First-principles data

unsupported (110) nanosheet comprising 8 cationic layers of orthorhombic Pca21-HfO2, polar axis [001], NH occupying surface O sites at a coverage of 3 per 36 Å² on each face
functional: one-shot HSE06 on r2SCAN+rVV10 orbitals and geometries
remark: not checked against measurements
surface energy γ (mean of both faces, relative to the crystal and free NH3 and H2O at 0 K): 2.9 J/m²
formation energy relative to bulk monoclinic P21/c and gas-phase NH3 and H2O at 0 K: 910.1 meV per cation
relative energy of the parent bulk polymorph, referenced to bulk monoclinic P21/c: 71.9 meV per cation
E_sub per O replaced by NH (referenced to the clean slab, NH3 consumed, H2O formed, negative if favored): 0.966 eV

unsupported (100) nanosheet comprising 6 cationic layers of m-ZrO2 (P21/c), oxygen replaced with nitrogen on both faces, 1 × (3 out, 2 in) per face per 28 Å² cell
functional: PBEsol on r2SCAN+rVV10 geometries
remark: not checked against measurements
surface energy γ (mean of both faces, relative to the crystal and free NH3 and H2O at 0 K): 4.2 J/m²
formation energy relative to bulk monoclinic P21/c and gas-phase NH3 and H2O at 0 K: 1196.5 meV per cation
oxygen-to-nitrogen exchange reaction energy of the bare film with NH3, evolving H2O, per 3 O replaced by 2 N (negative when favoured): 4.419 eV
magnitude of the vacuum-level step across the film: 0.00 eV